two-atom system of uncharged Ni and Hg in free space, lowest electronic state found, relative to the separate atoms | scalar-relativistic ωB97M-V (remark: not checked against measurements) | interaction potential at an internuclear distance of 0.8 Å 465.0 eV | interaction potential at an internuclear distance of 0.9 Å 284.5 eV | interaction potential at an internuclear distance of 1 Å 179.3 eV | interaction potential at an internuclear distance of 1.1 Å 115.2 eV | interaction potential at an internuclear distance of 1.2 Å 74.66 eV | interaction potential at an internuclear distance of 1.3 Å 48.30 eV
two-atom system of uncharged F and Na in free space, lowest electronic state found, relative to the separate atoms | scalar-relativistic CCSD(T) (remark: not checked against measurements) | interaction potential at an internuclear distance of 0.1 Å 7567.8 eV | interaction potential at an internuclear distance of 0.15 Å 3916.4 eV | interaction potential at an internuclear distance of 0.2 Å 2367.5 eV | interaction potential at an internuclear distance of 0.25 Å 1549.3 eV | interaction potential at an internuclear distance of 0.3 Å 1047.7 eV | interaction potential at an internuclear distance of 0.35 Å 721.2 eV
two-atom system of uncharged Be and N in free space, lowest electronic state found, relative to the separate atoms | scalar-relativistic Hartree-Fock (remark: not checked against measurements) | interaction potential at an internuclear distance of 0.25 Å 473.3 eV | interaction potential at an internuclear distance of 0.3 Å 314.5 eV | interaction potential at an internuclear distance of 0.35 Å 217.5 eV | interaction potential at an internuclear distance of 0.4 Å 156.3 eV | interaction potential at an internuclear distance of 0.45 Å 116.3 eV | interaction potential at an internuclear distance of 0.5 Å 89.33 eV
two-atom system of uncharged Ar and Pb in free space, lowest electronic state found, relative to the separate atoms | scalar-relativistic r2SCAN (remark: not checked against measurements; lacks spin-orbit coupling, which matters here) | interaction potential at an internuclear distance of 2.8 Å 0.060 eV | interaction potential at an internuclear distance of 3 Å -0.035 eV
two-atom system of uncharged V and Y in free space, lowest electronic state found, relative to the separate atoms | scalar-relativistic r2SCAN (remark: not checked against measurements; r2SCAN's free V atom has a configuration that isn't the lowest in CCSD(T)) | interaction potential at an internuclear distance of 0.9 Å 185.8 eV | interaction potential at an internuclear distance of 1 Å 116.3 eV | interaction potential at an internuclear distance of 1.1 Å 72.47 eV | interaction potential at an internuclear distance of 1.2 Å 45.04 eV | interaction potential at an internuclear distance of 1.3 Å 27.58 eV | interaction potential at an internuclear distance of 1.4 Å 16.38 eV
two-atom system of uncharged C and N in free space, lowest electronic state found, relative to the separate atoms | scalar-relativistic LDA (remark: not checked against measurements) | interaction potential at an internuclear distance of 0.6 Å 65.43 eV | interaction potential at an internuclear distance of 0.7 Å 28.26 eV | interaction potential at an internuclear distance of 0.8 Å 8.188 eV | interaction potential at an internuclear distance of 0.9 Å -2.315 eV | interaction potential at an internuclear distance of 1 Å -7.325 eV
an isolated pair of neutral Sn and Ir atoms, lowest electronic state found, relative to the separate atoms | scalar-relativistic ωB97M-V (remark: not checked against measurements; lacks spin-orbit coupling, which matters here) | interaction potential at an internuclear distance of 1.1 Å 194.4 eV | interaction potential at an internuclear distance of 1.2 Å 125.5 eV | interaction potential at an internuclear distance of 1.3 Å 81.08 eV | interaction potential at an internuclear distance of 1.4 Å 51.61 eV | interaction potential at an internuclear distance of 1.5 Å 32.19 eV | interaction potential at an internuclear distance of 1.6 Å 19.43 eV
an isolated pair of neutral Sb and Re atoms, lowest electronic state found, relative to the separate atoms | scalar-relativistic CCSD(T) (remark: not checked against measurements; lacks spin-orbit coupling, which matters here) | interaction potential at an internuclear distance of 1.8 Å 7.852 eV | interaction potential at an internuclear distance of 2 Å 1.327 eV | interaction potential at an internuclear distance of 2.2 Å -1.018 eV
an isolated pair of neutral As and Cd atoms, lowest electronic state found, relative to the separate atoms | scalar-relativistic PBE0 (remark: not checked against measurements) | interaction potential at an internuclear distance of 1.3 Å 45.60 eV | interaction potential at an internuclear distance of 1.4 Å 29.66 eV | interaction potential at an internuclear distance of 1.5 Å 19.37 eV | interaction potential at an internuclear distance of 1.6 Å 12.62 eV | interaction potential at an internuclear distance of 1.8 Å 5.163 eV | interaction potential at an internuclear distance of 2 Å 1.907 eV
two-atom system of uncharged Rb and Ag in free space, lowest electronic state found, relative to the separate atoms | scalar-relativistic PBE0 (remark: not checked against measurements) | interaction potential at an internuclear distance of 0.7 Å 866.5 eV | interaction potential at an internuclear distance of 0.8 Å 529.6 eV | interaction potential at an internuclear distance of 0.9 Å 322.1 eV | interaction potential at an internuclear distance of 1 Å 198.9 eV | interaction potential at an internuclear distance of 1.1 Å 126.0 eV | interaction potential at an internuclear distance of 1.2 Å 81.55 eV
two-atom system of uncharged S and Cr in free space, lowest electronic state found, relative to the separate atoms | scalar-relativistic CCSD(T) (remark: not checked against measurements) | interaction potential at an internuclear distance of 1.8 Å -2.053 eV | interaction potential at an internuclear distance of 2 Å -3.059 eV
two-atom system of uncharged Zn and Cd in free space, lowest electronic state found, relative to the separate atoms | scalar-relativistic ωB97M-V (remark: not checked against measurements) | interaction potential at an internuclear distance of 0.8 Å 406.8 eV | interaction potential at an internuclear distance of 0.9 Å 258.2 eV | interaction potential at an internuclear distance of 1 Å 166.4 eV | interaction potential at an internuclear distance of 1.1 Å 106.8 eV | interaction potential at an internuclear distance of 1.2 Å 68.35 eV | interaction potential at an internuclear distance of 1.3 Å 44.32 eV